First-principles data

[r²SCAN+rVV10] LiTaO3 (space group R3c), 180° domain boundary on (11-20), the Y wall: wall thickness 2ξ for a tanh profile = 2.8 Å